Computed values

According to r2SCAN + T-matrix and Boltzmann transport, platinum substituting for silicon (PtSi) in β-silicon nitride (charge -4, Pt relaxed off the site, no free-carrier scattering, 1e20 defects/cm³, averaged over directions) (remark: this method missed its lab check on dopants that give free carriers; the defect's scattering is probably a little low; this method makes the pure crystal's conductivity far too high) has a defect contribution to the thermal resistivity at 300 K of 18 m K/kW.